| Crystal | Symmetry | Method | Average electron effective mass [m_e] |
|---|---|---|---|
| trigonal Ca₂(OH)₂BrCl | P3m1, #156 | r2SCAN | 0.42 |
| RaMn(AsO4)2 | C2/m | r2SCAN+U | 14.00 |
| auerbakhite (Tl₂MnAs₂S₅) | - | r2SCAN | 1.00 |
| monoclinic K₂InPu₃O₁₂ | C2, #5 | r2SCAN | 4.70 |